First-principles data

crystal; symmetry; system; theory; remark; result; measured
R8 Si; -; -; spline MEAM (force field); doubtful; "S-wave velocity of the polycrystalline material 5.546 km s⁻¹; elastic-constant Debye temperature TD 713.0 K"; Si (diamond, Fd-3m): transverse speed of sound = 5845 m/s (298 K), Debye temperature = 645 K (300 K)
Ca2N; R-3m, rhombohedral; -; PET-OMAD-S (machine-learned potential); -; E_form -0.84 eV per atom; -
LiAgF2; R-3m, rhombohedral; -3% uniaxial strain along [1-100], other dimensions held; DFT (PBE); -; "ΔE vs. the undeformed cell 2.798 meV per atom; applied uniaxial stress (σ > 0 for tension) -2.473 GPa"; -
Rb2MnF6; Fm-3m; +0.8% biaxial strain in the (111) plane; DFT (r2SCAN); -; largest local spin magnetic moment μ_spin 2.788 μ_B; -
ordered AlP0.5Sb0.5; P3m1, trigonal; -1.5% uniaxial strain along [11-20]; DFT (PBEsol); doubtful: the gap is so narrow that the bands may be inverted; hole effective mass (harmonic mean over directions) 0.266 m₀; -
Ni2MnTl; Fm-3m, cubic; -; WC; without LO-TO splitting; highest-frequency Γ mode without LO–TO splitting 209 cm⁻¹; -
In4AsN3; P-43m; -; PET-MAD-S 1.6 (machine-learned potential); -; atomic volume 18.3 Å³ per atom; -
ordered Si0.5Ge0.25Sn0.25; P-4m2, tetragonal; -1.2% biaxial strain in the (001) plane; DFT (LDA); -; "ΔE vs. the undeformed cell 2.819 meV per atom; average in-plane normal stress (+ tensile, − compressive) -1.573 GPa"; -
InSbSeTe2; -; two-dimensional structure; DFT (PBE); doubtful; E_vac − E_CBM 4.43 eV; -
Ba4Zr3SnO12; P4/mmm, tetragonal; -1% biaxial strain in the (001) plane; DFT (PBEsol); -; electron effective mass m* 0.58 m₀; -
Ni4AuCuSn2; R-3m; -; MACE-MPA-0 (machine-learned potential); -; incompressibility 154 GPa; -
MgCu2SnS4; I-4, tetragonal; +0.75% uniaxial strain along [001]; GLLB-SC; -; electron effective mass m* 0.19 m₀; -